layered perovskite La2Ti2O7 (P21): calculated and measured properties

Static dielectric constant. Experiment gives 47 ((110) layered perovskite, at microwave frequency), 50 (ceramic) and 46 (perovskite layer, ceramic, 298 K, textured, free permittivity, approximate). Calculations give 53.7 with LDA, 55.85 with r2SCAN+D3(BJ), 55.5 with PBE0, 54.9 with HSE06, 58.9 with revPBE+D3, 59.9 with revPBE, 56.7 with RPBE, 57.3 with r2SCAN+D4, 59.7 with BLYP, 50.6 with HSEsol, 61.5 with r2SCAN, 68.4 with PBE, 56.7 with PBEsol and 60 with PBE+D3.

Polarization. Experiment gives 5 μC/cm² (spontaneous polarisation, single crystal, 298 K, loop not fully saturated, D-E hysteresis loop). Calculations give 28.7 μC/cm² with r2SCAN.

Density. Experiment gives 5.78 g/cm³ (monoclinic layered perovskite, theoretical density from unit cell) and 5.6 g/cm³. Calculations give 5.75 g/cm³ with r2SCAN+U, 5.87 g/cm³ with PBEsol, 5.76 g/cm³ with r2SCAN, 5.79 g/cm³ with SCAN, 5.8 g/cm³ with r2SCANh, 5.82 g/cm³ with r2SCAN+rVV10 and 5.79 g/cm³ with HSE06.